With optB86b-vdW, we obtain for Cd substituting for Hg (site 2 of 3) in Hg3Zn2Se5 (space group Cm) (1 in 9) (remark: doubtful: it includes the strain energy of another functional's geometry) an energy of substitution of -0.83 eV.

With PBEsol, we obtain for a substitutional silver impurity at the nickel site (9-fold site) in GdNiZn (space group #157) (substituted fraction x = 1/9) an energy of substitution of 0.46 eV.